Computed values

| compound | symmetry | system | method | result |
|---|---|---|---|---|
| MgO: MgO with 1 B and 1 N added, and 2 Mg and 1 O removed, in charge state −2, structure 8a11b3 | - | - | r²SCAN | energy from the start -0.99 eV |
| erbium nickel telluride Er$_{2}$NiTe$_{2}$ | P$\bar{4}$m2, tetragonal | - | r²SCAN | formation energy -1.06 eV/atom |
| vanadium chromium boride V$_{3}$CrB$_{4}$ | Amm2, orthorhombic | (001) face | PET-MAD | transition-state energy for splitting H2O by a learned potential, which relaxed the structures -0.79 eV; adsorption energy of whole H2O by a learned potential, which relaxed the structures -1.07 eV; energy of H2O's fragments side by side by a learned potential, which relaxed the structures -2.31 eV |
| cobalt rhodium oxide CoRhO$_{3}$ | R$\bar{3}$, rhombohedral | (0001) face, non-spin-polarized | r²SCAN | surface energy 1.79 J/m2 |